Simulation summary

| crystal | symmetry | system | method | remark | result |
|---|---|---|---|---|---|
| ScAlN2 | No. 141 | -0.75% biaxial strain in the (001) plane | PET-OMAD-S (machine-learned potential) | - | strain energy 1.412 meV atom⁻¹; mean in-plane normal stress in the tension-positive convention -3.096 GPa |
| alpha-MgH2 | P42/mnm | - | PET-OMAD-S (machine-learned potential) | without LO-TO splitting | maximum zone-center phonon frequency (no LO-TO splitting) 1490 cm-1 |
| In4PBiSb2 | No. 38 | - | PET-MAD-S 1.6 (machine-learned potential) | - | formation energy from the elements -0.18 eV atom⁻¹ |
| YCo3B2 | P6/mmm | at 5 GPa | DFT-r2SCAN | - | mean density of states in a window of roughly ±0.2 eV centred on EF 0.504 states/eV per atom |
| TiNH | No. 216 | - | RPA@r2SCAN | - | formation energy from the elements -0.80 eV atom⁻¹ |
| HfNb2TiC4 | No. 10 | - | r2SCAN+SOC | - | volume per atom 11.3 Å³/atom |
| NbRu5 | No. 65 | - | SevenNet-l3i5 (machine-learned potential) | - | ΘD (elastic) 307.3 K |
| V2ZnPd5 | No. 139 | - | DFT-PBEsol | - | vt (polycrystal) 2.789 km s⁻¹; ΘD (elastic) 384.2 K |
| SrMnSnSb | No. 63 | - | HISS | - | total magnetic moment per atom 1.17 Bohr magnetons per atom |
| Ca2Au | No. 64 | +1% uniaxial strain along [100] | rev-vdW-DF2 | - | calculated bandgap energy 0.00 eV |
| SrTlSCl | No. 160 | - | sX-LDA | - | volume per atom 29.5 Å³/atom |
| tungsten monohydride | No. 194 | -3% biaxial strain in the (0001) plane | DFT-r2SCAN | - | strain component in the direction normal to (0001) 2.331 % |
| HgIn4Sb4S | No. 160 | - | DFT-PBEsol | - | volume per atom 32.9 Å³/atom |
| MnS | Cmc21 | on the lattice of MnSe | DFT-r2SCAN | - | total magnetic moment per atom 0.00 Bohr magnetons per atom |
| Ga7As4Sb3 | No. 160 | - | MACE-MPA-0 (machine-learned potential) | - | volume per atom 26.3 Å³/atom |
| Al3P2As | No. 44 | +1% biaxial strain in the (100) plane | DFT-PBEsol | - | longest P–X distance (X = first-shell neighbor) 2.387 Å; strain component in the direction normal to (100) -0.620 % |
| Ta2MoSi | No. 40 | - | HSEsol | - | volume per atom 15.5 Å³/atom |
| ZnAgAl2 | P4/mmm | - | PET-OMat-S (machine-learned potential) | - | single-crystal elastic constant C11 109.5 GPa; single-crystal elastic constant C12 82.13 GPa; single-crystal elastic constant C13 55.82 GPa; single-crystal elastic constant C33 125.1 GPa; single-crystal elastic constant C44 -0.61 GPa |
| InAl3P3Sb | No. 156 | on the lattice of InGa3P3Sb | DFT-r2SCAN | - | mean distance to the closest neighbouring atom 2.430 Å; average Al-site bond length (4 nearest neighbors) 2.478 Å |
| δ-gallium selenide | - | -2% uniaxial strain along [11-20] | PBEsol+D3 | - | strain energy 2.858 meV atom⁻¹; uniaxial tensile stress (negative in compression) -1.849 GPa |
| GaAl3SbAs3 | R3m | - | DFT-r2SCAN | - | average electron effective mass 0.32 m_0 |
| TeSe3O | No. 1 | +2% biaxial strain in the (010) plane | DFT-PBEsol | - | strain energy 1.446 meV atom⁻¹; mean in-plane normal stress in the tension-positive convention 0.445 GPa |
| ZrNiCu | No. 107 | - | DFT-r2SCAN | - | ρ 8.006 g/cm^3; mean distance to the closest neighbouring atom 2.645 Å; cell length a 3.301 Å; lattice constant c 8.124 Å; average Zr-site bond length (10 nearest neighbors) 2.706 Å |
| HfZrTi4 | No. 71 | - | DFT-HSE06 | - | mean density of states in a window of roughly ±0.4 eV centred on EF 0.666 states/eV per atom |